Computed values

formula & symmetry & functional & result \\
\hline
C$_{8}$H$_{10}$BrNO & P$\bar{1}$, No. 2 & r2SCAN+rVV10 & stiffness matrix element C$_{44}$ 12.2 GPa; stiffness matrix element C$_{55}$ 9.8 GPa; stiffness matrix element C$_{66}$ 11.5 GPa; stiffness matrix element C$_{14}$ 0.5 GPa; stiffness matrix element C$_{15}$ 4.3 GPa; stiffness matrix element C$_{16}$ -0.7 GPa \\
LaMnN2 & Pmmn & r2SCAN meta-GGA & stiffness matrix element C$_{11}$ 227 GPa; stiffness matrix element C$_{12}$ 111 GPa; stiffness matrix element C$_{13}$ 100 GPa; stiffness matrix element C$_{22}$ 402 GPa; stiffness matrix element C$_{23}$ 89.1 GPa; stiffness matrix element C$_{33}$ 276 GPa \\
GaCrGeO6 & P42nm & r2SCAN+U & stiffness matrix element C$_{11}$ 303 GPa; stiffness matrix element C$_{12}$ 194 GPa; stiffness matrix element C$_{13}$ 170 GPa; stiffness matrix element C$_{33}$ 482 GPa; stiffness matrix element C$_{44}$ 138 GPa; stiffness matrix element C$_{66}$ 220 GPa \\
SrPd6Sb4 & P-6m2 & r2SCAN meta-GGA & stiffness matrix element C$_{11}$ 150 GPa; stiffness matrix element C$_{12}$ 105 GPa; stiffness matrix element C$_{13}$ 85.9 GPa; stiffness matrix element C$_{33}$ 158 GPa; stiffness matrix element C$_{44}$ 31.0 GPa \\